First-principles data

slab model of the tetragonal Hf0.5Zr0.5O2 (110) surface (P42/nmc, free-standing, 12 cation layers), indexed on a 3.6 × 3.6 × 5.2 Å cell, Hf and Zr in alternate planes, bare; r2SCAN+rVV10 (remark: not checked against measurements; it may have no barrier to the lower form; only metastable); magnitude of the cation off-centring relative to the anions, parallel to the surface, at the centre of the film: 0.053 Å; out-of-plane polar displacement of cations relative to anions at the film centre (magnitude): 0.000 Å